Calculated properties

Q: What does OFR2 give for ordered Na0.5Li0.5RuO2 (Fdd2) (remark: doubtful: it includes the strain energy of another functional's geometry)?
A: The ΔH_f is -1.17 eV atom⁻¹.

Task: estimate the DFT-HSE06 result for a (110)-oriented surface of RbSb2 (C2/m) (4.0 Å thick film) (remark: doubtful: the k-mesh, or the interpolation on it, may be too coarse).
Answer: calculated lowest direct bandgap 0.160 eV

Task: estimate the DFT-r2SCAN result for a neutral Si-on-Cu antisite in ScCu2Si (Cmcm) (32-atom cell, from the pure elements).
Answer: formation enthalpy -0.15 eV

Q: What does r²SCAN+rVV10 give for SbVS4 (P2/m) (remark: doubtful: it includes the strain energy of another functional's geometry)?
A: The ΔH_f is -0.64 eV atom⁻¹.